Simulation summary

| compound | symmetry | case | theory | remark | result |
|---|---|---|---|---|---|
| ZrPdSb | Pnma | neutral Pd vacancy, 24-atom cell | DFT (PBEsol) | - | density of states within about 0.4 eV of the Fermi level 0.523 states/eV per atom |
| orthorhombic NbVO₄ | No. 51 | - | r²SCAN+SOC | - | largest spin moment on one atom 1.682 μB; largest orbital moment on one atom, in size 0.034 μB |
| cubic SnCuRhMg | No. 216 | - | DFT (PBEsol) | - | density of states within about 0.4 eV of the Fermi level 0.412 states/eV per atom |
| KRh2P2 | I4/mmm | (101) surface, 11.1 Å film | r2SCAN meta-GGA | - | work function 4.41 eV |
| hexagonal Zr₈Ti | No. 191 | - | OFR2 | - | density of states within about 0.4 eV of the Fermi level 1.057 states/eV per atom |
| Hf3Ru2Ir | P4/mmm | neutral Ru vacancy, 24-atom cell, from the pure elements | DFT (PBEsol) | - | formation energy 2.04 eV |
| rhombohedral ZnCaAsH(112̄0) | No. 166 | 6.1 Å thick film | r²SCAN+SOC | doubtful: it includes the strain energy of another functional's geometry | surface energy 0.75 J/m² |
| rhombohedral BiKSeTe(112̄0) | No. 160 | 10.9 Å thick film | PET-OMAD-S (machine-learned potential) | - | surface energy 0.40 J/m² |
| orthorhombic WNbTaSi₆ | No. 42 | Ta_Si⁰ (next to 1 Nb, 5 Si, 1 Ta and 3 W), 27-site supercell, all Δμ = 0 relative to the elemental phases | DFT (PBEsol) | - | formation energy 2.13 eV |
| Mg12PdIn3 | P4/mmm | neutral Mg vacancy (site 2 of 5), 32-atom cell, from the pure elements | rMS-RPBEl | doubtful: it includes the strain energy of another functional's geometry | formation energy 0.72 eV |
| hexagonal Co₉Fe | No. 187 | C_Co (site 2 of 5), dopant: C, 11.1% | r2SCAN meta-GGA | - | density of states within about 0.4 eV of the Fermi level 0.722 states/eV per atom; spin polarisation near the Fermi level -60.81 %; net spin moment of the cell 15.37 μB; largest spin moment on one atom 2.875 μB |
| tetragonal ordered CoGa₀.₈Al₀.₂(110) | No. 123 | 4.0 Å thick film | DFT (PBEsol) | - | magnetic moment 0.32 μB per atom |
| trigonal Cr₅Ba₅O₁₄ | No. 164 | S_O (2-fold site), 1-in-14 replacement | r2SCAN meta-GGA | not the ground state | net spin moment of the cell 12 μB; largest spin moment on one atom 2.457 μB |
| monoclinic Ta₂AlLaO₈ | No. 8 | V_Ta⁰ (site 1 of 2), 24-site supercell, all Δμ = 0 relative to the elemental phases | r2SCAN meta-GGA | doubtful | formation energy 15.53 eV |
| orthorhombic PBr₅(010) | No. 57 | 8.8 Å thick film | HSE06 hybrid DFT | - | electron affinity 4.02 eV |
| monoclinic NaSbSe₂ | No. 12 | - | HSE06 hybrid DFT | - | onset of strong absorption (10 per μm) 2.037 eV; reflectance at 589 nm 35.65 %; refractive index at 589 nm 3.889; extinction coefficient at 589 nm 0.521; refractive index at 193 nm 0.992; extinction coefficient at 193 nm 2.146 |
| hexagonal Sn₂Al₃PtCa₃ | No. 189 | - | r2SCAN meta-GGA | - | lattice constant a 7.278 Å; lattice constant c 4.420 Å; density 5.190 g/cm³; mean distance to the nearest neighbour 2.857 Å; shortest distance between two atoms 2.725 Å |
| Fe₆MgGe₄ | - | (0001)-cut slab, thickness t ≈ 13 Å (ordered-cell indices) | vdW-DF-C09 | - | density of states within about 0.2 eV of the Fermi level 0.870 states/eV per atom; spin polarisation near the Fermi level -41.53 %; largest spin moment on one atom 1.921 μB |
| rhombohedral Mn₃RhTe₈ | No. 166 | - | PBEsol+DMFT | - | largest lasting moment of a d shell in the paramagnet 3.226 μB; largest instantaneous moment of a d shell 3.436 μB |
| MgCdSi2P4 | I-4 | Hg substituting for Cd, 1 in 4 | WC | doubtful: it includes the strain energy of another functional's geometry | substitution energy -0.07 eV |
| Co2PdAl3 | P4/mmm | (110) surface, 5.9 Å film | HSE12s | - | magnetic moment 0.54 μB per atom |
| orthorhombic CaCsI₃ | No. 63 | Br_I (5-fold site), 1-in-18 replacement | r2SCAN meta-GGA | - | substitution energy -0.52 eV |
| orthorhombic AlPt₅(010) | No. 65 | 17.5 Å thick film | r2SCAN meta-GGA | - | work function 5.42 eV |
| L21 AlFeCo₂ | - | Li_Co, dopant: Li, 12.5% | DFT (PBEsol) | - | density of states within about 0.4 eV of the Fermi level 0.514 states/eV per atom; spin polarisation near the Fermi level -15.67 %; net spin moment of the cell 17.87 μB; largest spin moment on one atom 2.640 μB |
| tetragonal CoFe₄Zr₅(110) | No. 123 | 4.4 Å thick film | r2SCAN meta-GGA | - | work function 3.68 eV |
| V4AgGaC2 | P-6m2 | - | r2SCAN meta-GGA | - | volume 12.1 Å³ per atom |
| monoclinic CoCuBaF₆(100) | No. 5 | 8.4 Å thick film | HSE06 hybrid DFT | doubtful | largest spin moment on one atom 2.759 μB |
| monoclinic Ga₂InTe₂Se | No. 8 | nanosheet, 2-layer slab | rev-vdW-DF2 | - | ionization energy 5.14 eV |
| CuAgAl2STe3 | P1 | - | DFT (PBEsol) | - | computed band gap 1.01 eV |
| W2Al5 | P4/mbm | (100) surface, 18.2 Å film | r2SCAN meta-GGA | - | surface energy 2.21 J/m² |
| Sr2NiO3Cl | P4/nmm | (100) surface, 3.8 Å film | MACE-MPA-0 (machine-learned potential) | - | surface energy 0.66 J/m² |
| tetragonal AuCo₄Ru₄ | No. 139 | - | MACE-MPA-0 (machine-learned potential) | - | bulk modulus 215 GPa |